First-principles data

Li6Si2O7 in P-421m was studied in DFT-r2SCAN, where its G equals 61 GPa and its elastic modulus (E) equals 148 GPa.
NdCo2AsN in Cmcm, orthorhombic was studied in DFT-r2SCAN, where its K_0 equals 148 GPa.